{"compound": "V3PdCu3Zn", "space_group": "P4mm, no. 99", "method": "PET-MAD-S 1.6 (machine-learned potential)", "lowest optical phonon at the zone centre (negative if imaginary) [cm⁻¹]": 124.2}
{"compound": "Ca5Ga2As6", "space_group": "Pbam, no. 55", "system": "-1.2% biaxial strain in the (100) plane", "method": "PBE0", "theoretical smallest direct gap [eV]": 1.474}